First-principles data

When the (001) surface plane of AgInBi intermetallic (space group Immm) (t$_{film}$ = 5.9 Å) is calculated with vdW-DF3-opt1 (remark: doubtful: it includes the strain energy of another functional's geometry), the surface energy is 0.85 J/m^2.
We ran PET-OMat-S (machine-learned potential) on the (010) surface plane of La$_{3}$As$_{2}$S (space group Immm) (t$_{film}$ = 9.0 Å) and found that its surface energy is 0.59 J/m^2.
When the (11-20) surface of GaBP2 (space group P3m1) (8.7 Å film) is calculated with DFT (LDA) (remark: doubtful: it includes the strain energy of another functional's geometry), the surface energy is 0.56 J/m^2.
We ran r²SCAN+SOC on the (110) surface of Ti4AlSb (space group C2/m) (13.6 Å film) and found that its surface energy is 2.07 J/m^2.
We ran optB86b-vdW on the (010) surface plane of NiCu$_{2}$Al$_{2}$ intermetallic (space group Cm) (t$_{film}$ = 3.5 Å) (remark: doubtful: it includes the strain energy of another functional's geometry) and found that its surface energy is 1.80 J/m^2.
We ran DFT-PBEsol on the (100) surface plane of RaZnPF (space group P4/nmm) (t$_{film}$ = 8.3 Å) and found that its surface energy is 0.60 J/m^2.
When the (001) surface plane of potassium zirconium fluoride KZrF$_{5}$ (space group Immm) (t$_{film}$ = 9.1 Å) is calculated with DFT (LDA) (remark: doubtful: it includes the strain energy of another functional's geometry), the surface energy is 0.20 J/m^2.
When the (110) surface plane of Sc$_{4}$PtIn$_{3}$ intermetallic (space group P4/mmm) (t$_{film}$ = 11.4 Å) is calculated with MACE-MPA-0 (machine-learned potential), the surface energy is 0.98 J/m^2.
We ran rMS-RPBEl on the (100) surface plane of cobalt chromium arsenide CoCrAs$_{2}$ (space group Pmn2$_{1}$) (t$_{film}$ = 3.5 Å) (remark: doubtful: it includes the strain energy of another functional's geometry) and found that its surface energy is 0.89 J/m^2.
When the (100) surface plane of Bi$_{2}$O$_{2}$Se (space group C2/c) (t$_{film}$ = 12.4 Å) is calculated with DFT-PBEsol, the surface energy is 0.24 J/m^2.
We ran mBEEF on the (11-20) surface plane of ordered Mg$_{0.5}$Cd$_{0.5}$Te (space group R3m) (t$_{film}$ = 11.4 Å) (remark: doubtful: it includes the strain energy of another functional's geometry) and found that its surface energy is 0.30 J/m^2.
When the (110) surface plane of Sc$_{2}$RhZn intermetallic (space group P4/mmm) (t$_{film}$ = 6.8 Å) is calculated with DFT (r2SCAN), the surface energy is 1.47 J/m^2.
We ran HISS on the (10-11) surface plane of manganese germanide Mn$_{3}$Ge (space group P6$_{3}$/mmc) (t$_{film}$ = 15.0 Å) (remark: doubtful: it includes the strain energy of another functional's geometry) and found that its surface energy is 0.92 J/m^2.
We ran DFT (r2SCAN) on the (001) surface of Sc3Se2S (space group Immm) (22.8 Å film) and found that its surface energy is 0.75 J/m^2.
When the (110) surface plane of Rh$_{3}$Co$_{7}$ intermetallic (space group Amm2) (t$_{film}$ = 3.9 Å) is calculated with DFT-PBEsol, the surface energy is 2.69 J/m^2.
When the (110) surface of Ag3Cu7 (space group P4mm) (7.7 Å film) is calculated with BEEF-vdW (remark: doubtful: it includes the strain energy of another functional's geometry), the surface energy is 1.08 J/m^2.
When the (110) surface plane of potassium sodium phosphide KNa$_{2}$P (space group Fm-3m) (t$_{film}$ = 7.6 Å) is calculated with hybrid DFT (HSE06), the surface energy is 0.45 J/m^2.
When the (101) surface plane of WMo$_{6}$ intermetallic (space group I4/mmm) (t$_{film}$ = 9.3 Å) is calculated with HISS (remark: doubtful: it includes the strain energy of another functional's geometry), the surface energy is 4.01 J/m^2.
When the (101) surface plane of IrCo$_{4}$ intermetallic (space group I4/mmm) (t$_{film}$ = 7.6 Å) is calculated with DFT-PBEsol, the surface energy is 2.81 J/m^2.
We ran DFT (LDA) on the (110) surface plane of Hf$_{4}$Pd intermetallic (space group I4/mmm) (t$_{film}$ = 9.0 Å) (remark: doubtful: it includes the strain energy of another functional's geometry) and found that its surface energy is 1.89 J/m^2.
When the (110) surface of Ni5Ge (space group Cmme) (4.0 Å film) is calculated with AM05 (remark: doubtful: it includes the strain energy of another functional's geometry), the surface energy is 2.28 J/m^2.
We ran DFT-PBEsol on the (10-10) surface plane of lanthanum platinum arsenide La$_{2}$PtAs$_{2}$ (space group P6$_{3}$/mmc) (t$_{film}$ = 3.8 Å) and found that its surface energy is 1.23 J/m^2.
When the (101) surface plane of Sr$_{4}$Mg$_{3}$ intermetallic (space group I4/mmm) (t$_{film}$ = 8.1 Å) is calculated with hybrid DFT (HSE06) (remark: doubtful: it includes the strain energy of another functional's geometry), the surface energy is 0.49 J/m^2.
We ran hybrid DFT (HSE06) on the (10-10) surface of Hf4CN3 (space group P-3m1) (10.9 Å film) (remark: doubtful: it includes the strain energy of another functional's geometry) and found that its surface energy is 2.42 J/m^2.